First-principles data

Compound, Space group, Theory, Mean distance d_avg of the 7 nearest atoms from the Sc site [Å]
Sc3YO8, Cm, HSE06, 2.190